Simulation summary

AuGeSi2Sr2 (Fmmm, no. 69); DFT (r2SCAN); elastic constant C44 36.6 GPa; elastic constant C55 62.3 GPa; elastic constant C66 35.0 GPa
Cu3Al intermetallic (Immm, no. 71); DFT (r2SCAN); elastic constant C44 90.8 GPa; elastic constant C55 95.8 GPa; elastic constant C66 111 GPa